Simulation summary

compound, space group, case, theory, remark, result
gaseous BCl2(NC4H8), -, name: dichloro(pyrrolidino)borane, binary-encounter-Bethe (BEB) theory on G0W0 levels//ωB97X-D3(BJ), not checked against measurements, Maxwellian EII rate coefficient at kT_e = 2 eV 3.9e-16 m³/s; Maxwellian EII rate coefficient at kT_e = 3 eV 3.6e-15 m³/s; Maxwellian EII rate coefficient at kT_e = 5 eV 2.6e-14 m³/s; Maxwellian EII rate coefficient at kT_e = 10 eV 1.4e-13 m³/s
hydroxylated rutile SnO₂(110) with terminal OH groups at 4.7 per nm² and bridging OH groups at 4.7 per nm², -, "O atom (in CH3O3S; bonded to S; accepting an H bond from O; one of 2 alike) of the adsorbed product of the step OH* + MeSO3H → O3SMe* + H2O, 0.78 nm⁻² coverage", PBEsol ΔSCF on r²SCAN+rVV10 geometries, "its lab check passed, but had no case like this; the product may have lower forms", binding energy Eb of the oxygen 1s level with respect to the vacuum level of the surface without adsorbates (calibrated to one measured line) 536.99 eV; O 1s binding energy shift relative to the substrate peak 1.05 eV
interstitial Y in amorphous SiOCN containing 11% H, -, "total charge +1, EF halfway between the band edges, sample mean over cells with the metal at each cell's lowest-energy site", HSE06 on r²SCAN geometries, not checked against measurements; the glass is a bond-switching model, solution energy relative to a free Y atom -5.30 eV
amorphous Ga-Zn mixed oxide with a molar Ga-to-Zn ratio of 5:1, -, "O atom (bonded to 2 Ga and 1 Zn; 2.73 Å from the defect) at interstitial H (charge +1; as a hydroxyl; nearest metals Ga at 2.3 Å, Zn at 2.3 Å, Ga at 2.6 Å, Ga at 2.7 Å and Ga at 2.8 Å)", DFT-r2SCAN, such values missed their lab check; a learned potential made the glass; includes a lasting rearrangement of the glass, nuclear quadrupole coupling constant C_Q of ¹⁷O -2.95 MHz; ηQ 0.52
a 4-atom Sb cluster on Pt(111), -, lowest heaped or upright form, r²SCAN+rVV10, the program warned about an electronic state, "shortest Sb-Sb bond length in the cluster 2.76 Å; shortest distance to a surface Pt atom 2.54 Å; cluster charge by Bader (QTAIM) partitioning 1.81 e; cluster net spin magnetic moment from Hirshfeld analysis 0.0 μB; metal–support adhesion energy of the whole cluster, with the free cluster held in its adsorbed shape (positive if bound) 10.28 eV"
non-crystalline In–Ga–Zn oxide with [In]:[Ga]:[Zn] = 1:1:4, -, "Zn atom (bonded to 4 O; 2.45 Å from the defect) at an O vacancy with one H 2.1 Å away (charge -1; as H on metal; the missing O was bonded to 1 Ga and 2 Zn; the metals nearest to the vacant site are Ga at 1.5 Å, Zn at 1.6 Å, Zn at 1.9 Å, Ga at 3.3 Å and Zn at 3.4 Å)", LAK on r²SCAN geometries, "such values missed their lab check; a learned potential made the glass; it may ionize in a larger cell; metals trap two of the electrons, and in HSE06 such forms are almost never as stable as charge +1", zinc-67 quadrupolar coupling C_Q -23.7 MHz
Lu substituting for Hf at the 180° domain wall on (010) in ferroelectric orthorhombic (Pca2_1) Hf₀.₅Zr₀.₅O₂, -, "cations ordered in alternating (001) layers, Pbca-type wall reversing the tetragonal pattern but keeping polar-layer registry, q = -1 defect on the (0, 0, 0) site of the paraelectric parent cell, one per 53 Å² of wall, switching path with O going through the cation plane", PBEsol on r²SCAN+rVV10 geometries, not checked against measurements, "domain-wall motion barrier without the defect, for the same wall area 0.729 eV"
monoclinic HfO₂, -, "cadmium substitutional on hafnium, charge -1, spin 1/2, about C1 symmetry, nucleus: O with 2 Hf at 1.98 to 2.04 Å and 1 Cd at 2.15 Å, 2.76 Å from the atom with the most spin", DFT-HSE06, this charge is never the stable one, ¹⁷O A_iso -11.7 MHz; ¹⁷O dipolar hyperfine coupling T (A∥ = a_iso + 2T) -6.93 MHz; e²qQ/h for ¹⁷O -1.59 MHz; quadrupolar asymmetry parameter ηQ 0.53; net spin within the atom's Voronoi cell 0.039 electrons; s contribution to the site's PAW-sphere spin magnetisation 0.002 electrons
CoH(PF₃)₄* → Co(PF₃)₄* + H* on Co/Si-terminated CoSi(100) with 10.2 H per nm² already adsorbed, -, A = 1.56 nm², harmonic transition-state theory on r²SCAN+rVV10//rev-vdW-DF2, "the same calculation in rev-vdW-DF2 missed its lab check on clean surfaces' barriers; the barrier may be too high, as the path starts above the reactants' lowest state; no saddle, and the path may rise further; the slab's lower magnetic state isn't used; may be too fast, as any rise to the separated fragments isn't counted", "log10(kf/s⁻¹) at 200 °C 6.7; log10(kf/s⁻¹) at 300 °C 7.6; log10(kf/s⁻¹) at 400 °C 8.3; log10(reaction probability per collision from the gas) at 300 °C, site blocking by the layer ignored -4.8"
non-crystalline In–Ga–Zn oxide with [In]:[Ga]:[Zn] = 2:1:3, -, "Ga atom (bonded to 4 O; 3.06 Å from the defect) at interstitial H (charge -1; as a hydroxyl; nearest metals Zn at 2.3 Å, Zn at 2.4 Å, Zn at 2.5 Å, Zn at 2.6 Å and In at 2.8 Å)", DFT-r2SCAN, "not checked against measurements; a learned potential made the glass; metals trap two of the electrons, and in HSE06 such forms are almost never as stable as charge +1; includes a lasting rearrangement of the glass; without the cell's charged background, about 0.2 eV higher per unit of positive charge; with the core hole its sign may differ", initial-state Ga 1s core-level binding energy shift relative to the Ga average in the defect-free film -0.07 eV; initial-state Ga 1s core-level binding energy shift relative to the same atom in the defect-free structure -0.10 eV
additional H atom in a-TaC, -, "averaged over structural models, half occupation of the deepest site at equilibrium with ideal-gas H₂", RPBE on rescaled r²SCAN geometries, "not checked against measurements; the glass itself settled at a site, which makes this unsure; a learned potential made the glass", base-10 logarithm of the gas pressure in bar at 25 °C -0.6; base-10 logarithm of the gas pressure in bar at 100 °C 0.9; base-10 logarithm of the gas pressure in bar at 400 °C 3.6
dissociation of adsorbed SiH₃F into adsorbed SiH₂F and H on Ni/Si-terminated NiSi(010) (b < a < c setting), -, -, harmonic transition-state theory on optB88-vdW//rev-vdW-DF2, "the same calculation in rev-vdW-DF2 missed its lab check on barriers; the barrier may be too low, as DFT didn't follow the whole path", log10(kf/s⁻¹) at 200 °C 12.0; log10(kf/s⁻¹) at 300 °C 12.2; log10(kf/s⁻¹) at 400 °C 12.4; log10 of the reactive sticking coefficient at 300 °C 0.0
zinc blende GaN with Be on 4.17% of the cation sites and Zr on 4.17% of the cation sites, -, "stress-free, one quasi-random Ga44Be2Zr2N48 cell", DFT (LDA), not checked against measurements, a lattice parameter 4.458 Å
"H adsorbed on clean GaAs(110), coverage 8.9 nm⁻²", -, cell area 1.35 nm², r²SCAN+rVV10, -, "Q_Bader (mean, before modification) of surface As that ends up bonded to 1 added H -0.63 e; final-state mean Bader charge of surface arsenic bonded to 1 added H -0.32 e; mean As–Ga back-bond length before modification, for back bonds that stay intact, surface As bonded to 1 of the added H 2.435 Å; mean As–Ga back-bond length after modification, intact back bonds of surface As bonded to 1 added H 2.450 Å"
missing O atom near the interface of Al-doped HfO₂/SiO₂ on an Si(001) substrate, -, "0.8 Å into the amorphous SiO2 from interface 2, the first interface of SiO2 with HfO2, total charge 0, reaction: Si-Si + H2 → Si-H + H-Si", r²SCAN + transition-state theory with a kT/h prefactor, one path at one site in one model; may include a change elsewhere in the stack; not checked against measurements, base-10 logarithm of the zero-point-corrected forward rate in s⁻¹ at 125 °C -20.8; base-10 logarithm of the zero-point-corrected forward rate in s⁻¹ at 400 °C -6.8; common logarithm of the zero-point-corrected back-reaction rate in s⁻¹ at 125 °C -21.8; common logarithm of the zero-point-corrected back-reaction rate in s⁻¹ at 400 °C -7.4
amorphous In-Ga mixed oxide with a molar In-to-Ga ratio of 1:5, -, "Ga atom (neighbours O at 1.86, 1.87, 1.93, 1.95 and 2.17 Å; nearest metal Ga at 2.86 Å; 4.17 Å from the defect) at an O vacancy with one H 2.1 Å away (charge 0; as H on metal; the missing O was bonded to 3 Ga; the metals nearest to the vacant site are Ga at 1.7 Å, Ga at 2.2 Å, Ga at 2.4 Å, Ga at 3.2 Å and Ga at 3.4 Å)", DFT-r2SCAN, a learned potential made the glass; this form is never the stable one in HSE06, atomic s spin population ρs in the PAW sphere 0.002 electrons; p-orbital spin population in the atom's PAW sphere 0.001 electrons; d contribution to the atomic spin moment inside the PAW sphere 0.001 electrons
dimerized silicon (100)-(2×1) with one Si–H bond per dimer atom, -, "reaction Si-H* + Si(OEt)4 → Si-OEt* + SiH(OEt)3 (ligand's swap with surface hydrogen), simulation cell of area 1.18 nm²", HSE06-D3(BJ)//r²SCAN+rVV10, not checked against measurements, "energy change on reactant adsorption (adsorbed minus separated) -0.71 eV; reaction energy from separated reactants to separated products 0.36 eV; energy of the separated products relative to the separated reactants for the best site identified 0.29 eV; reaction energy ΔEr before product desorption, referenced to the separated reactants -0.20 eV; ΔE for desorption of the volatile product 0.56 eV"
WO₃ (amorphous), -, "one N2 molecule, in the limiting constriction of one cell, whose centre lies 3.27 Å from the nearest atom of the undistorted network, shortest contact 3.15 Å for N···O", PBE0-D3(BJ) on r²SCAN+rVV10 geometries, "not checked against measurements; a learned potential made the glass; its cells are open ones, with large voids; the gas only turns or shifts at the saddle; a lower path may be missing; the top is approximate, as no saddle converged", "permeation barrier (highest point on the lowest-barrier path through the glass, relative to the free gas) -0.19 eV; diffusion barrier (highest point on the lowest-barrier path through the glass, relative to the lowest-energy site) 0.12 eV"
OsAl, Pm-3m, "Br migration by the interstitial mechanism, at the highest saddle for diffusion in three dimensions, Br next to 3 Al and 2 Os", DFT-r2SCAN, -, Bader charge on Br -0.89 e; Br Bader volume 16.3 Å3
cubic Y₂O₃, -, "scandium substitutional on yttrium, charge +1, spin 1/2, on the Y site with 6 O at a mean 2.28 Å, about C1 symmetry, nucleus: Y with 6 O at 2.22 to 2.34 Å, 2.34 Å from the atom with the most spin", DFT-HSE06, the isotropic part lacks core polarization, isotropic hyperfine constant a of yttrium-89 7.33 MHz; Y-89 axial HFCC b (A∥ = a_iso + 2b) -0.25 MHz
4-monolayer MoS₂ film in the AbA/BcB/CaC/AbA configuration, -, "stacking notation starts at the bottom, capitals mark anions", rev-vdW-DF2, not checked against measurements; this method probably binds layers somewhat too strongly, binding energy per interface between layers 22.66 meV/Å^2
ordered Hf₀.₅Zr₀.₅O₂, No. 7, "complex formed by a tantalum substitutional on hafnium and hydrogen in an interstitial position, polar orthorhombic phase, Hf and Zr in alternate (001) planes, charge -1, spin 1/2, about C1 symmetry, nucleus: O with 1 Ta at 2.05 Å, 2 Zr at 2.05 to 2.13 Å and 1 H at 2.28 Å, 2.05 Å from the atom with the most spin", DFT-HSE06, -, smallest-magnitude principal value of the ¹⁷O hyperfine tensor 3.65 MHz; ¹⁷O principal hyperfine coupling constant (middle by magnitude) 4.65 MHz; ¹⁷O principal hyperfine coupling constant (largest in magnitude) -12.8 MHz; core-polarisation term of the isotropic ¹⁷O HFCC 2.92 MHz
Mo, No. 229, migration of the iodine interstitial, PBEsol on rescaled r²SCAN geometries, "not checked against measurements; the small cell strains the interstitial, raising its energy; the small cell strains the saddle, raising its energy", migration energy for three-dimensional diffusion excluding zero-point energy 0.58 eV; migration energy Em for three-dimensional diffusion including r2SCAN ZPE 0.57 eV
Mo3 Si1, No. 223, "chlorine trapped by the silicon vacancy, Cl neighboring 12 Mo, incl. Si vacancy formation, μ_Cl from Cl₂(g), μ_Si from pure Si", DFT-r2SCAN, not checked against measurements, energy of solution ΔE_sol (ZPE not included) 5.13 eV; solution energy E_sol including zero-point energy 5.14 eV
dissociation of adsorbed HCOOH into adsorbed HCOO and H on Ru(0001) with 1.3 preadsorbed Cp ligands per nm², -, A = 1.59 nm², r²SCAN+rVV10//rev-vdW-DF2, the same calculation in rev-vdW-DF2 missed its lab check on clean surfaces' barriers; any barrier to entering the layer is left out, TS energy vs. gas-phase reactant -0.81 eV
Al(C2H5)3 adsorbed on Al-terminated γ-TiAl(110) precovered with 2.9 CH3CH(CH3)O per nm², -, A = 1.37 nm², RPBE//rev-vdW-DF2, the same calculation in rev-vdW-DF2 missed its lab check on clean surfaces; it may split as it lands; an adsorbed state may be short-lived; it binds differently on the clean surface, adsorption energy relative to that on the clean surface (positive = destabilized) 0.99 eV
"interstitial La atom in amorphous hydrogenated silicon carbonitride, a-SiCN:H, containing 21 at.% H", -, "net charge +3, mean of per-cell minimum-energy sites", DFT-r2SCAN, the glass is a bond-switching model; the guest binds to a flaw of the glass in some cells, Bader charge on the La atom 2.07 e; total spin moment M_tot 0.0 μB
gas-phase dissociation Ru(vtms)(CO)4 → Ru(CO)4 + SiMe3(vinyl), -, vtms: vinyltrimethylsilane, ωB97M-V//ωB97X-D3(BJ), not checked against measurements, BDE(0 K) 1.31 eV
tetragonal PbZr₀.₅Ti₀.₅O₃(001) thin film (space group P4mm) with vanadium (001) top and bottom electrodes shorted together, -, "17 cation planes thick, ending in (Zr,Ti)O2, ordered alloy, bcc V strained to fit the film, abrupt single-domain model, at the interface that the polarization points away from", r²SCAN+rVV10, not checked against measurements; the electrode is strained by up to 5.3%, areal density of contacts between oxygen in the film and vanadium in the electrode 12.6 per nm²; shortest O(film)–V(electrode) distance 1.91 Å; average length of interfacial contacts between O atoms of the film and V atoms of the electrode 1.92 Å; areal density of contacts between titanium in the film and vanadium in the electrode 12.6 per nm²; shortest Ti(film)–V(electrode) distance 3.05 Å; average length of interfacial contacts between Ti atoms of the film and V atoms of the electrode 3.06 Å
4H-SiC, -, "complex formed by a gallium substitutional on silicon and a native carbon interstitial, 4H polytype, charge 0, spin 1/2, on the quasi-cubic site of Si, about Cs symmetry, nucleus: Si with 5 C at 1.84 to 1.98 Å, 1.97 Å from the atom with the most spin", r²SCAN on HSE06 geometries, -, net spin within the atom's Voronoi cell 0.044 electrons
beta-Ga2O3, C2/m, "Ca on Ga's site next to Fe on Ga's site, charge +1, spin 3/2, on the Ga site with 6 O at a mean 2.00 Å and the Ga site with 6 O at a mean 2.00 Å, about C1 symmetry, nucleus: Fe with 6 O at 1.74 to 1.96 Å, part of the defect and with the most spin", PBEsol on HSE06 geometries, "transition-metal guests' couplings missed their lab check; the ground state is unsure; the orbital term is left out, and may be large", ⁵⁷Fe Fermi contact coupling -13.1 MHz; anisotropic ⁵⁷Fe hyperfine coupling constant b (A∥ = a + 2b) -0.62 MHz
B1 P1, No. 216, "phosphorus on the boron sublattice at the B-core 30° Shockley partial dislocation, Burgers vector 1/6⟨112⟩, line along ⟨110⟩, glide plane (111), core structure: glide set, with its core atoms paired along the line, one defect per 12.8 Å of line", DFT-r2SCAN, -, "shortest interatomic distance from P in the bulk crystal (charge state +2) 2.16 Å; net charge on the phosphorus atom from Löwdin population analysis, for the bulk defect with total charge +2 0.34 e"